Calculated properties

Calculations on layered lithium niobite ((0001) in-plane biaxial strain of +3%, no out-of-plane cell relaxation) with PBEsol (remark: doubtful) yield a CBM effective mass of 0.69 m₀.